formula, space group, theory, calculated blueshift of the absorption onset from the bandgap [eV], direct-transition absorption onset at α = 10 × 10⁴ cm⁻¹ [eV], optical absorption coefficient for vertical transitions at a wavelength of 589 nm [per μm], ideal solar cell efficiency for a 0.5 μm thick absorber with direct absorption only [%]
Y₂NpN₄, Pbam, r2SCAN shifted to the HSE06 gap, 0.71, 3.50, 0.00, 5.2
ordered Ge₀.₄₃₇₅Si₀.₅₆₂₅, P1, r2SCAN shifted to the HSE06 gap, 1.30, 2.71, 0.49, 9.3